Simulation summary

Q: What does r²SCAN+rVV10 give for OH-terminated MgO(111) (initial bridging hydroxyl density 13.1 nm⁻²) with 1.1 OH/nm² exchanged for F (surface unit cell of 0.92 nm²)?
A: The number of broken back bonds in the cell is 0.